Task: estimate the r2SCAN+rVV10 result for Ni2BiS (Fmm2).
Answer: modulus of rigidity 15 GPa and Young's modulus E 42 GPa

Q: What does r2SCAN+rVV10 give for ordered In0.75Al0.25Sb (P-43m)?
A: The modulus of rigidity is 24 GPa and the Young's modulus E is 63 GPa.

Task: estimate the r2SCAN result for Tm5Rh4Ge10 (P4/mbm).
Answer: modulus of rigidity 55 GPa and Young's modulus E 144 GPa

Task: estimate the r2SCAN+D4 result for NbSe2 (P-6m2).
Answer: modulus of rigidity 24 GPa and Young's modulus E 60 GPa

Q: What does r2SCAN give for PbTi2SnO6 (Amm2)?
A: The modulus of rigidity is 44 GPa and the Young's modulus E is 111 GPa.

Q: What does r2SCAN give for K3Ho(PO4)2 (P2_1/m)?
A: The modulus of rigidity is 36 GPa and the Young's modulus E is 90 GPa.

Task: estimate the r2SCAN result for Co2MnAl (P4/mmm).
Answer: modulus of rigidity 112 GPa and Young's modulus E 276 GPa

Q: What does r2SCAN give for Sc2Sn3O9 (P6_3/mcm)?
A: The modulus of rigidity is 44 GPa and the Young's modulus E is 119 GPa.

Q: What does PBEsol give for Hf4NbN4 (I4/m)?
A: The modulus of rigidity is 150 GPa and the Young's modulus E is 377 GPa.

Q: What does r2SCAN give for ScMgIn (P-62m)?
A: The modulus of rigidity is 44 GPa and the Young's modulus E is 107 GPa.

Q: What does r2SCAN+rVV10 give for CsMg4P3 (R-3m)?
A: The modulus of rigidity is 29 GPa and the Young's modulus E is 72 GPa.

Q: What does r2SCAN give for Ca3LaP3 (P2_13)?
A: The modulus of rigidity is 33 GPa and the Young's modulus E is 82 GPa.